(101) surface of α-cristobalite SiO2 with 4.9 Q³ silanols/nm², band of the torsion of OH bonded to Si (one mode per cell) at the reacting site after the step Mg-O-H* + HfCl4 → Mg-O-HfCl3* + HCl (earlier: MgCp2 binds at O-H and loses Cp as CpH, then H2O replaces the grafted group's Cp with OH, releasing CpH), 1.6 nm² cell
functional: rev-vdW-DF2
remark: such values missed their lab check in r2SCAN+rVV10; the product may have lower forms; less sure, as it couples to atoms that were held
harmonic wavenumber: 452 cm⁻¹